Simulation summary

AMSET without the carriers' screening of phonons (r2SCAN's bands fitted to HSE06's, with spin-orbit coupling) gives chalcopyrite CaGeN$_2$ a share of polar phonons in the pure crystal's scattering of electrons at 300 K of 63 %, a ratio of the best axis's peak power factor with electrons at 300 K by AMSET to the worst axis's at that doping of 1.1, a peak power factor with electrons at 300 K by AMSET along the best axis of 1.8 μW/(cm K²), a conductivity with 10¹⁹ electrons per cm³ at 300 K by AMSET of 103 S/cm and a mobility with 10¹⁹ electrons per cm³ at 300 K by AMSET of 64 cm²/(V s).
AMSET without the carriers' screening of phonons (r2SCAN's bands fitted to HSE06's, with spin-orbit coupling) gives Sb$_2$TeSe$_2$ in R$\bar{3}$m, No. 166 a share of polar phonons in the pure crystal's scattering of electrons at 300 K of 97 %, a ratio of the best axis's peak power factor with electrons at 300 K by AMSET to the worst axis's at that doping of 2.0, a peak power factor with electrons at 300 K by AMSET along the best axis of 19.0 μW/(cm K²), a conductivity with 10¹⁹ electrons per cm³ at 300 K by AMSET of 578 S/cm and a mobility with 10¹⁹ electrons per cm³ at 300 K by AMSET of 361 cm²/(V s).
AMSET without the carriers' screening of phonons (r2SCAN's bands fitted to HSE06's, with spin-orbit coupling) gives La$_2$PbTe$_4$ in C2/m, No. 12 a share of polar phonons in the pure crystal's scattering of electrons at 300 K of 98 %, a ratio of the best axis's peak power factor with electrons at 300 K by AMSET to the worst axis's at that doping of 333.4, a peak power factor with electrons at 300 K by AMSET along the best axis of 7.0 μW/(cm K²), a conductivity with 10¹⁹ electrons per cm³ at 300 K by AMSET of 45 S/cm and a mobility with 10¹⁹ electrons per cm³ at 300 K by AMSET of 28 cm²/(V s).
AMSET without the carriers' screening of phonons (r2SCAN's bands fitted to HSE06's, with spin-orbit coupling) gives Cd4TeSe3 in Pmm2 a share of polar phonons in the pure crystal's scattering of electrons at 300 K of 97 %, a ratio of the best axis's peak power factor with electrons at 300 K by AMSET to the worst axis's at that doping of 1.0, a peak power factor with electrons at 300 K by AMSET along the best axis of 2.7 μW/(cm K²), a conductivity with 10¹⁹ electrons per cm³ at 300 K by AMSET of 399 S/cm and a mobility with 10¹⁹ electrons per cm³ at 300 K by AMSET of 249 cm²/(V s).
AMSET without the carriers' screening of phonons (r2SCAN's bands fitted to HSE06's, with spin-orbit coupling) gives CsLaZnTe3 in Cmcm a share of polar phonons in the pure crystal's scattering of electrons at 300 K of 99 %, a ratio of the best axis's peak power factor with electrons at 300 K by AMSET to the worst axis's at that doping of 101.2, a peak power factor with electrons at 300 K by AMSET along the best axis of 8.6 μW/(cm K²), a conductivity with 10¹⁹ electrons per cm³ at 300 K by AMSET of 21 S/cm and a mobility with 10¹⁹ electrons per cm³ at 300 K by AMSET of 13 cm²/(V s).
AMSET without the carriers' screening of phonons (r2SCAN's bands fitted to HSE06's, with spin-orbit coupling) gives defect chalcopyrite In$_2$HgTe$_4$ in I$\bar{4}$, No. 82 a share of polar phonons in the pure crystal's scattering of electrons at 300 K of 97 %, a ratio of the best axis's peak power factor with electrons at 300 K by AMSET to the worst axis's at that doping of 1.5, a peak power factor with electrons at 300 K by AMSET along the best axis of 4.1 μW/(cm K²), a conductivity with 10¹⁹ electrons per cm³ at 300 K by AMSET of 490 S/cm and a mobility with 10¹⁹ electrons per cm³ at 300 K by AMSET of 306 cm²/(V s).
AMSET without the carriers' screening of phonons (r2SCAN's bands fitted to HSE06's, with spin-orbit coupling) gives AgIn3P2Te2 in P-4m2 a share of polar phonons in the pure crystal's scattering of electrons at 300 K of 96 %, a ratio of the best axis's peak power factor with electrons at 300 K by AMSET to the worst axis's at that doping of 1.0, a peak power factor with electrons at 300 K by AMSET along the best axis of 6.2 μW/(cm K²), a conductivity with 10¹⁹ electrons per cm³ at 300 K by AMSET of 1071 S/cm and a mobility with 10¹⁹ electrons per cm³ at 300 K by AMSET of 668 cm²/(V s).
AMSET without the carriers' screening of phonons (r2SCAN's bands fitted to HSE06's, with spin-orbit coupling) gives SrGeSe$_2$ in Pmc2$_1$, No. 26 a share of polar phonons in the pure crystal's scattering of electrons at 300 K of 97 %, a ratio of the best axis's peak power factor with electrons at 300 K by AMSET to the worst axis's at that doping of 2.7, a peak power factor with electrons at 300 K by AMSET along the best axis of 4.7 μW/(cm K²), a conductivity with 10¹⁹ electrons per cm³ at 300 K by AMSET of 85 S/cm and a mobility with 10¹⁹ electrons per cm³ at 300 K by AMSET of 53 cm²/(V s).